Simulation summary

tetragonal In2ScAg2Pd (I4/mmm, No. 139)
functional: r2SCAN
volume: 19 Å³/atom

monoclinic InGaAl4SbAs5 (Cm, No. 8)
functional: GAM
volume: 26 Å³/atom